Computed values

transition-state theory on rev-vdW-DF2 on r²SCAN+rVV10 geometries gives one H2O molecule in GeSe₂ (amorphous) (remark: not checked against measurements; a learned potential made the glass; uncertain by an order of magnitude or more; a real film may be far more permeable; in some cells a lower path may be missing, or the top is approximate, as no saddle converged, or one of the path's saddles is unconfirmed, so the barrier may be too low) a lg P at 200 °C (permeability P in mol/(m·s·Pa), dilute permeant, median over 5 cells) of -15.9 and a lg P at 400 °C (permeability P in mol/(m·s·Pa), dilute permeant, median over 5 cells) of -15.4.
transition-state theory on r²SCAN+rVV10 predicts that one H2 molecule in amorphous Na2Si2O5 (at one cell's bottleneck, in a ring of 2 Na, 5 Si and 7 O atoms, centred 1.1 Å from the nearest atom of the undisturbed glass, closest contact H to O 2.15 Å) (remark: not checked against measurements; a learned potential made the glass; bonds of the glass change; one of the path's saddles is unconfirmed, so the barrier may be too low; uncertain by an order of magnitude or more; a real film may be far more permeable) has a log10(P in mol/m/s/Pa) for the given cell, dilute-gas regime, 25 °C of -21.8, a log10(P in mol/m/s/Pa) for the given cell, dilute-gas regime, 200 °C of -18.6 and a log10(P in mol/m/s/Pa) for the given cell, dilute-gas regime, 400 °C of -17.0.